First-principles data

Q: What does r2SCAN give for the RaY2F8(021) surface in C2/m?
A: The γ$_{surf}$ is 0.64 J/m^2.

Q: What does r2SCAN+rVV10 give for the (001) face of H-LaBO$_{3}$?
A: The γ$_{surf}$ is 0.84 J/m^2.